Simulation summary

According to RPBE ΔSCF on r2SCAN+rVV10 geometries, a surface Ru atom (bonded to 2 H and 9 Ru; level with the adsorbate-free surface's top heavy atom) beside reacted Hf(OEt)4 (turned into C8H21HfO4 (with H from the slab, on Ru)) on Ru(0001), with a full layer of H in fcc hollows (coverage 0.63 per nm²) (remark: its lab check passed, but had no case like this; other products may be lower) has a core-level Ru 3d5/2 binding energy (from the Fermi level, calibrated to one measured line) of 279.78 eV and a core-level Ru 3d5/2 binding-energy shift (relative to the substrate's own line) of -0.21 eV.
At the r2SCAN on r2SCAN+rVV10 geometries level, a C atom (in C2H5; bonded to 2 H and C, and to Zn of the surface) of reacted GaEt3 (split into C4H10Ga (on O) and C2H5 (on Zn)) on ZnO(0001) (wurtzite, hydroxylated, 5.6 bridging OH/nm²) (coverage 0.92 per nm²) (remark: the slab has an unscreened polarization field; other products may be lower) shows a Bader charge of C (ground state) of -0.22 e, a Bader charge of C (with the core hole, counting its charge) of -1.11 e and an adsorbate's gain of Bader electrons with the core hole (which overstates the charge transfer) of 0.38.
At the RPBE//rev-vdW-DF2 level, the reaction Al(CH2CHCH2)(CH3)* → Al(CH3)* + CH2CHCH2* on Al-terminated NiAl(100) shows an activation barrier from the adsorbed reactant of 0.12 eV.
According to DD-PBE0 on HSE06 geometries, the Hf(Al)–V(Al) pair in wurtzite aluminum nitride (charge 0, spin 1, about Cs symmetry, nucleus: Hf with 5 N at 1.95 to 2.60 Å, part of the defect, 4.3 Å from the atom with the most spin) (remark: the isotropic part lacks core polarization) has an isotropic ¹⁷⁷Hf hyperfine coupling a of -0.95 MHz and an axial ¹⁷⁷Hf hyperfine coupling b (A∥ = a + 2b) of 0.27 MHz.
According to r2SCAN, an O atom (bonded to 1 In, 1 Ga and 1 Zn; 2.74 Å from the defect) at interstitial H (charge -1; as H on metal; nearest metals Zn at 1.6 Å, Zn at 1.8 Å, In at 2.6 Å, Ga at 3.1 Å and Ga at 3.4 Å) in non-crystalline In–Ga–Zn oxide with [In]:[Ga]:[Zn] = 2:3:1 (remark: not checked against measurements; a learned potential made the glass; usually not the lowest form at this charge; includes a lasting rearrangement of the glass; without the cell's charged background, about 0.2 eV higher per unit of positive charge; with the core hole its sign may differ) has an initial-state O 1s binding-energy shift (relative to its element's mean in the defect-free film) of 0.00 eV and an initial-state O 1s binding-energy shift (relative to the same atom without the defect) of -0.03 eV.
At the r2SCAN with half a core hole level, an O atom (neighbours Zn at 1.91 Å (which has 4 O), Ga at 1.94 Å (5 O), Ga at 1.97 Å (5 O), Zn at 2.25 Å (5 O)) in non-crystalline In–Ga–Zn oxide with [In]:[Ga]:[Zn] = 2:1:2 (defect-free, quenched sample 6, 1 eV broadening, energy scale calibrated to ZnO's measured peak) (remark: not checked against measurements; a learned potential made the glass) shows a peak cross-section of the O K-edge absorption (1st of 2 peaks) of 1.18 Mb and a peak cross-section of the O K-edge absorption (2nd of 2 peaks) of 1.06 Mb.
At the r2SCAN+rVV10 level, a single Si adatom on the Ir(100) surface (remark: not checked against measurements) shows an adsorption energy from the free atom (negative if bound) of -7.297 eV.
According to HSE06 on r2SCAN geometries, an O atom (bonded to 2 In and 1 Ga at 1.84 to 2.20 Å) in amorphous In-Ga-Zn oxide (In:Ga:Zn = 3:2:1) (defect-free, quenched sample 3) (remark: such values missed their lab check; a learned potential made the glass) has a quadrupole coupling C_Q of ¹⁷O of 5.97 MHz.
At the r2SCAN+rVV10 on rescaled r2SCAN geometries level, S trapped at a vacancy of Ni in Ni2Si in Pnma (the lowest of the inequivalent Ni sites) (remark: not checked against measurements; the small cell strains the interstitial, raising its energy; includes the vacancy's move to another kind of site) shows a log10 of the vacancies per host atom needed to trap half of the S (100 °C) of -34.7, a log10 of the vacancies per host atom needed to trap half of the S (400 °C) of -19.4 and a log10 of the vacancies per host atom needed to trap half of the S (800 °C) of -12.3.
At the ωB97M-V//ωB97X-D3(BJ) level, the product complex for the gas-phase ligand-exchange reaction RhH2Cl + BH3 → RhH3 + BH2Cl (singlet) (remark: not checked against measurements) shows an enthalpy at 298 K relative to the separated reactants of -179.0 kJ/mol.
At the r2SCAN level, a free-standing 1.27 nm thick (10-10) film of Ti in P63/mmc (10 atomic layers, both faces Ti-terminated and cut 0.85 Å above the next layer, 300 K, current along [1-210]) (remark: not checked against measurements; magnetic here, unlike the bulk, perhaps spuriously; functionals differ widely on its moments) shows a ballistic conductance per width of 9.08 G₀/nm, a ballistic conductance per cross-sectional area of 0.554 ×10¹⁵ S/m², a ratio to the bulk's ballistic conductance per area of 0.904, a ratio to the bulk's conductivity (at the same constant relaxation time) of 0.787 and a share of the ballistic conductance in the majority spin channel of 61 %.
At the r2SCAN + transition-state theory with a kT/h prefactor level, a missing O atom near the interface of Al2O3 on In0.5Ga0.5As(001) terminated by cations (2.0 Å into the amorphous Al2O3 from interface 1, the upper cation-terminated (001) face of In0.5Ga0.5As against Al2O3, total charge 0, reaction: the O vacancy + H2 → 2 H on its cations) (remark: one path at one site in one model; not checked against measurements) shows a log10 of the zero-point-corrected forward rate per second (at 125 °C) of 4.2, a log10 of the zero-point-corrected forward rate per second (at 400 °C) of 8.0, a log10 of the zero-point-corrected reverse rate per second (at 125 °C) of -9.2 and a log10 of the zero-point-corrected reverse rate per second (at 400 °C) of 0.1.
According to r2SCAN ΔSCF on r2SCAN+rVV10 geometries, a Hf atom (in C13H17HfO; bonded to O and 10 C, and to O of the surface) of reacted Hf(MeCp)2Me(OMe) (split into C13H17HfO (on Mo and O) and CH3 (on Mo)) on Mo(110), with half a layer of O in threefold hollows (2×1) (coverage 0.55 per nm²) (remark: not checked against measurements; other products may be lower; less sure for a transition metal in a compound) has a core-level Hf 4f7/2 binding-energy shift (relative to Hf bonded to O and 11 C in gaseous Hf(MeCp)2Me(OMe), after adding the adsorbate-free surface's work function) of 0.48 eV, an initial-state part of the Hf 4f7/2 shift (relative to Hf bonded to O and 11 C in gaseous Hf(MeCp)2Me(OMe), after adding the adsorbate-free surface's work function) of 2.69 eV and a final-state (screening) part of the Hf 4f7/2 shift (relative to Hf bonded to O and 11 C in gaseous Hf(MeCp)2Me(OMe), after adding the adsorbate-free surface's work function) of -2.21 eV.
According to r2SCAN+rVV10, the reaction P-O + HBr → P-Br + H-O of one molecule with one P-O bond in Si28B6P4O75 model of BPSG with three B and two P for every 14 Si (at one 1.56 Å bond picked as typical, with the attacked P bonded to 4 O, and the leaving O to 1 P and 1 Si at an angle of 143° to the bond) (remark: the glass is a bond-switching model; includes a lasting rearrangement of the glass) has a zero-point correction to the energy of the molecule beside the bond before it reacts (relative to the free gas and the empty glass) of 0.05 eV.
According to r2SCAN ΔSCF on r2SCAN+rVV10 geometries, a C atom (in CH3; bonded to 3 H, and to Si of the surface) of reacted AlMe2Cl (split into CH3AlBrCl (with Br from the slab, with no bond to the surface) and CH3 (on Si)) on Si(100)-(2×1), with one Br on each dimer atom (coverage 0.85 per nm²) (remark: not checked against measurements; other products may be lower) has a core-level C 1s binding-energy shift (relative to C bonded to 3 H and Al in gaseous AlMe2Cl) of -1.28 eV, an initial-state part of the C 1s shift (relative to C bonded to 3 H and Al in gaseous AlMe2Cl) of 0.80 eV and a final-state (screening) part of the C 1s shift (relative to C bonded to 3 H and Al in gaseous AlMe2Cl) of -2.08 eV.
According to r2SCAN, a Ga atom (bonded to 4 O; 2.73 Å from the defect) at an O vacancy (charge +2; the missing O was bonded to 2 In and 1 Ga; nearest metals Ga at 2.0 Å, In at 2.3 Å, In at 2.5 Å, Ga at 2.7 Å and In at 3.0 Å) in amorphous In-Ga-O with In:Ga = 2:1 (remark: not checked against measurements; a learned potential made the glass; without the cell's charged background, about 0.2 eV higher per unit of positive charge; with the core hole its sign may differ) has an initial-state Ga 1s binding-energy shift (relative to its element's mean in the defect-free film) of 0.07 eV and an initial-state Ga 1s binding-energy shift (relative to the same atom without the defect) of 0.02 eV.